DFT results

Compound & Space group & Functional & Remark & E$_{form}$ [eV per atom] \\
\hline
GaAlTe3 & Cmc21 & LDA & - & -0.3 \\
Hf3 S5 Te1 & R3, rhombohedral & r²SCAN+rVV10 & doubtful: it includes the strain energy of another functional's geometry & -1.7 \\
Mg-Pt-Ag compound Mg$_{2}$PtAg & Fm$\bar{3}$m, cubic & rSCAN & doubtful: it includes the strain energy of another functional's geometry & -0.6 \\
As7 N1 Sn4 & R3, rhombohedral & PET-OMat-S (machine-learned potential) & - & 0.1 \\